Simulation summary

When Co5Ge2Sb (I4/mcm, No. 140) is calculated with r2SCAN, the shear modulus is 65 GPa and the Young's modulus (Y) is 169 GPa.
When the manganese iron vanadium nitride Mn15FeV4N20 (P4/m, No. 83) (compare: mixture) is calculated with PBEsol, the V_PBEsol is 8.43 Å3/atom, the E_f (PBEsol) is -0.451 eV/atom and the largest atomic magnetic moment calculated with the PBEsol functional is 2.65 μB.
We ran r2SCAN on Sc4As3Se (Cmmm, No. 65) and found that its bulk modulus is 91 GPa.
When Ag2SiSe3 (Imm2, No. 44) is calculated with r2SCAN, the volume per atom is 25 Å3/atom.